DFT results

Within DFT (PBEsol), neutral niobium on the molybdenum site (Nb_Mo) (site 1 of 6) in Mo14NbTi (Cmmm) (32-atom cell, μ_i = μ_i(pure element)) is found to have a formation energy of -0.26 eV.
Within r²SCANh, a neutral thorium vacancy (V_Th) in SnThK2Se4 (P2/m) (32-atom host supercell) is found to have a calculated widest gap near the Fermi level of 1.443 eV and a calculated gap between filled and empty levels of 1.268 eV.